Computed values

[SG4] In5Ga2Sb7 in R3m: theoretical band gap = 0.00 eV
[rVV10] C22H4F8O2 in P-1, No. 2: theoretical band gap = 1.72 eV